amorphous Ta50C25N25, without spin, neighbours within 0.45 Å of the summed covalent radii
functional: r²SCAN
remark: a learned potential made the glass
mean C-C bond length: 1.47 Å
mean C–Ta bond distance: 2.25 Å
mean N–Ta bond distance: 2.18 Å
mean Ta-Ta bond length: 3.19 Å